Pb2ZrTiO6 [R3m], As on Pb's site, on the 3a site with 9 O neighbours at a mean 2.77 Å by r²SCAN => As–O nearest-neighbour bond length for charge +3 1.76 angstrom, arsenic displacement from the lattice site in the +3 charge state 1.91 angstrom, As–O nearest-neighbour bond length for charge +1 1.81 angstrom, arsenic displacement from the lattice site in the +1 charge state 0.66 angstrom
B-Ta2O5, As substituting for Ta (AsTa) by r²SCAN => As–O nearest-neighbour bond length for charge -2 1.77 angstrom, arsenic displacement from the lattice site in the -2 charge state 0.25 angstrom
alpha-Al2O3, interstitial As atom (As_{i}) by DD-RSH-CAM => As–O nearest-neighbour bond length for charge +3 1.73 angstrom, As–O nearest-neighbour bond length for charge +1 1.89 angstrom, As–O nearest-neighbour bond length for charge -1 1.76 angstrom
beta-Ga2O3, interstitial As atom (As_{i}) by r²SCAN (remark: this charge state isn't settled) => As–O nearest-neighbour bond length for charge +5 1.82 angstrom, As–O nearest-neighbour bond length for charge +3 1.71 angstrom, As–O nearest-neighbour bond length for charge +1 1.98 angstrom, As–O nearest-neighbour bond length for charge 0 2.00 angstrom, As–O nearest-neighbour bond length for charge -1 1.72 angstrom
rhombohedral YOF [R-3m], As on F's site by HSE06 => As–O nearest-neighbour bond length for charge 0 1.95 angstrom, arsenic displacement from the lattice site in the 0 charge state 0.74 angstrom, As–Y nearest-neighbour bond length for charge -1 2.59 angstrom, arsenic displacement from the lattice site in the -1 charge state 0.17 angstrom, As–Y nearest-neighbour bond length for charge -2 2.52 angstrom, arsenic displacement from the lattice site in the -2 charge state 0.25 angstrom
cubic Sc2O3, interstitial As atom (As_{i}) by HSE06 => As–O nearest-neighbour bond length for charge +5 1.84 angstrom, As–O nearest-neighbour bond length for charge +3 1.77 angstrom, As–O nearest-neighbour bond length for charge +1 2.04 angstrom
HfZrO4 [P21, #4], As substituting for O (AsO), ordered alloy, substitution at a 2a site surrounded by 2 zirconium, 1 hafnium and 1 oxygen atoms, on average 2.21 Å away by DD-RSH-CAM => As–O nearest-neighbour bond length for charge +7 1.79 angstrom, arsenic displacement from the lattice site in the +7 charge state 1.80 angstrom, As–O nearest-neighbour bond length for charge +5 1.77 angstrom, arsenic displacement from the lattice site in the +5 charge state 1.59 angstrom, As–O nearest-neighbour bond length for charge +3 1.78 angstrom, arsenic displacement from the lattice site in the +3 charge state 1.06 angstrom
zircon-type ZrSiO4, As substituting for Zr (AsZr) by DD-RSH-CAM => As–O nearest-neighbour bond length for charge +1 1.83 angstrom, arsenic displacement from the lattice site in the +1 charge state 0.46 angstrom, As–O nearest-neighbour bond length for charge -1 1.91 angstrom, arsenic displacement from the lattice site in the -1 charge state 0.34 angstrom
ZrO2 [P42/nmc, #137], interstitial As atom (As_{i}) by HSE06 (remark: this charge state isn't settled) => As–O nearest-neighbour bond length for charge +5 1.78 angstrom, As–O nearest-neighbour bond length for charge +3 1.76 angstrom, As–O nearest-neighbour bond length for charge +1 1.90 angstrom, As–O nearest-neighbour bond length for charge -1 1.87 angstrom, As–O nearest-neighbour bond length for charge -2 2.33 angstrom, As–Zr nearest-neighbour bond length for charge -3 2.58 angstrom
zeta-Nb2O5, As substituting for O (AsO), 8f Wyckoff site, 2 Nb neighbours, mean distance 1.94 Å by DD-RSH-CAM (remark: this charge state isn't settled) => As–O nearest-neighbour bond length for charge +5 1.70 angstrom, arsenic displacement from the lattice site in the +5 charge state 1.41 angstrom, As–O nearest-neighbour bond length for charge +3 1.78 angstrom, arsenic displacement from the lattice site in the +3 charge state 1.25 angstrom, As–Nb nearest-neighbour bond length for charge -1 2.23 angstrom, arsenic displacement from the lattice site in the -1 charge state 0.47 angstrom
Si2ON2 [Cmc21, #36], As substituting for Si (AsSi) by DD-RSH-CAM => As–O nearest-neighbour bond length for charge +1 1.68 angstrom, arsenic displacement from the lattice site in the +1 charge state 0.02 angstrom, As–N nearest-neighbour bond length for charge -1 1.87 angstrom, arsenic displacement from the lattice site in the -1 charge state 0.38 angstrom, As–N nearest-neighbour bond length for charge -3 1.92 angstrom, arsenic displacement from the lattice site in the -3 charge state 0.62 angstrom